Calculated properties

DFT-r2SCAN run on RbMnO2 (P-1, no. 2), neutral oxygen vacancy (site 6 of 6), 24-atom cell (remark: not the ground state; doubtful: a missing or small moment may come from starting with too little spin, or none) finished: total magnetization of the cell = 24 μB, highest spin moment of any atom = 3.551 μB
HSEsol run on MgCd2Cl6, nanosheet finished: EA = 3.42 eV